Calculated properties

Task: estimate the r²SCAN result for a free-standing 2D crystal of SnSSe (remark: doubtful).
Answer: ionisation energy 6.25 eV